Calculated properties

Mo0.5W0.5Te2 on HfS2
functional: HSE06 with r2SCAN's spin-orbit shift
remark: unreliable, as it has next to no gap
calculated band gap of the bottom layer: 2.01 eV
calculated band gap of the top layer: 1.29 eV

Zr0.6Y0.4O1.8/4H-SiC gate stack
functional: r2SCAN with hybrid band edges
remark: a learned potential made the glass
band offset VBM(semiconductor) − VBM(insulator): 2.19 eV

ZrSi2(021) [Cmcm]/Y2SiO5(11-1) [C2/c] contact, coincidence cell 2
functional: r2SCAN+rVV10 with HSE06 band edges
remark: this method failed a lab check: a barrier's change between two metals on one substrate
φ_Bn: 2.56 eV
φ_Bp: 4.00 eV

Sb3Sc on amorphous HfO2
functional: r2SCAN
remark: a learned potential made the glass; this method failed a lab check: effective work function on HfO₂
effective work function of the metal on the dielectric: 3.72 eV

KLaTe2(10-14) [R-3m] on a Cu2ZnGeSe4(101) [I-42m] substrate
functional: r2SCAN+rVV10
work of separation: 0.593 J/m²
minimum distance across the interface d_min: 2.76 angstrom
interface dipole potential: -1.30 eV

InS(100) [Pnnm] on an AlP(110) [F-43m] substrate
functional: r2SCAN+rVV10
work of separation: 0.749 J/m²
minimum distance across the interface d_min: 2.25 angstrom
interface dipole potential: 0.0847 eV

InAs0.9375Sb0.0625/In0.0625Ga0.9375Sb on InAs(001)
functional: HSE06+SOC
band offset CBM(second layer) − CBM(first layer): 0.845 eV
band offset VBM(first layer) − VBM(second layer): -0.541 eV
calculated band gap of the first layer: 0.212 eV
calculated band gap of the second layer: 0.516 eV

Ir2Si(001) [Pnma] on a W(110) [Im-3m] substrate, coincidence cell 2
functional: r2SCAN+rVV10
work of separation: 5.00 J/m²
minimum distance across the interface d_min: 2.42 angstrom
junction contact potential: 0.0411 eV

FePt(101) [P4/mmm]/SiO2(10-10) [P3_221] contact
functional: r2SCAN+rVV10 with HSE06 band edges
remark: this method failed a lab check: a barrier's change between two metals on one substrate
φ_Bn: 3.92 eV
φ_Bp: 3.95 eV

Pb(111)/polar orthorhombic hafnia-type HfO2(110)
functional: r2SCAN+rVV10
remark: this method failed a lab check: a work of adhesion's change between two substrates
work of separation: 0.720 J/m²
work of adhesion (lesser of the work of separation and twice the metal surface energy): 0.719 J/m²
angle of contact: 57.0 deg

CH/Mo0.25W0.75Se2 heterobilayer
functional: r2SCAN+rVV10 with HSE06 band edges
remark: this method failed a lab check: barrier for holes
band offset VBM(bottom layer) − VBM(top layer): 0.0508 eV

InSe/ZrNCl heterobilayer
functional: r2SCAN+rVV10 with HSE06 band edges
band offset CBM(top layer) − CBM(bottom layer): 0.457 eV